DFT results

Crystal; System; Functional; Remark; net Ru deposition per ALD cycle at 200 °C [atoms/nm²]; net Si deposition per ALD cycle at 200 °C [atoms/nm²]
RuSi deposition on (110)-oriented, Ru/Si-terminated CsCl-type RuSi by thermal ALD with RuF5 dosed before Si2H6; doses: 10 Pa for 2 s then 100 Pa for 10 s, with 5 s purges; a mean-field microkinetic model on RPBE//rev-vdW-DF2 (worse than guessing on published processes); "this model missed its lab check; saturation is unsure, as dense layers rebuild the surface; self-limited growth, off the film's composition"; 3.1; 4.7